Computed values

r2SCAN+rVV10 predicts that a two-dimensional crystal of ZrHf₂Se₃Te₃ (Cm) (layer count 2) has a work function of 5.03 eV.

GGA-PBE predicts that the (11-20) surface of CdZnO2 (P3m1) (5.2 Å film) has a surface energy of 0.68 J/m2.